Simulation summary

According to r2SCAN meta-GGA, monoclinic AlPd$_{3}$PtIr$_{3}$ (C2/c, No. 15) has a Debye characteristic temperature from elastic data of 346.8 K.